Q: What does r²SCAN+rVV10 give for the reaction Ru(tmm)(CO)3 → C7H5O3Ru* + H* (by C-H scission; Ru(tmm)(CO)3 = tricarbonyl(trimethylenemethane)ruthenium) at a full inhibitor layer of pentanenitrile (bound by BuCN → C5H8N* + ½ H2; 2.5 per nm²), less one molecule per cell, on bare Ru(0001) (1.57 nm² cell)?
A: The Bader atomic charge of the Ru atom taking part in the reaction, at the transition state is 0.11 e, the Bader atomic charge of the C atom taking part in the reaction, at the transition state is -0.30 e and the Bader atomic charge of the H atom taking part in the reaction, at the transition state is -0.04 e.

Task: estimate the r²SCAN+rVV10 result for the reaction aniline → NHPh* + H* (by N-H scission) on clean RuO2(110) (1.18 nm² supercell) (remark: r2SCAN+rVV10's magnetism here may be an artefact).
Answer: Bader atomic charge of the Ru atom taking part in the reaction, at the transition state 1.79 e, Bader atomic charge of the O atom taking part in the reaction, at the transition state -1.01 e, Bader atomic charge of the N atom taking part in the reaction, at the transition state -1.16 e and Bader atomic charge of the H atom taking part in the reaction, at the transition state 0.57 e

Task: estimate the r²SCAN+rVV10 result for the reaction Ru(dmbd)(CO)2* + H2 → Ru(dmbd)(CO)(H2)* + CO on amorphous HfO2 with 6.7 OH per nm², carrying the product of Ru(dmbd)(CO)3 → Ru(dmbd)(CO)2* + CO (1.19 nm² cell) (remark: one patch of a glass that a learned potential made; the precursor's own reaction is doubtful; the saddle covers only part of the step).
Answer: Bader atomic charge of the Ru atom taking part in the reaction, at the transition state 0.68 e and Bader atomic charge of the C atom taking part in the reaction, at the transition state 1.18 e

Q: What does r²SCAN+rVV10 give for the reaction Ru(CO)3(dmbd·H)* + H2 → RuH(CO)3* + dmbd·H2 on methylated amorphous SiO2 (a model of SiOCH), with 2.8 Si-CH3 and 1.4 OH per nm², carrying the product of O-H* + Ru(dmbd)(CO)3 → O-Ru(CO)3(dmbd·H)* (1.45 nm² cell) (remark: one patch of a glass that a learned potential made; the slab may have a lower form)?
A: The Bader atomic charge of the Ru atom taking part in the reaction, at the transition state is 1.09 e and the Bader atomic charge of the C atom taking part in the reaction, at the transition state is -0.21 e.

Task: estimate the r²SCAN+rVV10 result for the reaction RuO4 → RuO3* + O* at a full inhibitor layer of benzotriazole (bound by benzotriazole → C6H4N3* + ½ H2; 4.7 per nm²) on bare Cu(111) (1.48 nm² cell) (remark: the inhibitors move aside, over an unknown barrier).
Answer: Bader atomic charge of the Ru atom taking part in the reaction, at the transition state 1.57 e and Bader atomic charge of the O atom taking part in the reaction, at the transition state -1.01 e